amorphous phase of In-Ga-Zn-O with 3:1:1 cation stoichiometry, O atom (bonded to 1 In, 1 Ga and 2 Zn at 1.95 to 2.13 Å), quenched, defect-free, sample ID 1 by r²SCAN (remark: such values missed their lab check; a learned potential made the glass) => electric quadrupole coupling constant C_Q of the O-17 nucleus 2.02 MHz, asymmetry parameter of the nuclear quadrupole interaction 0.59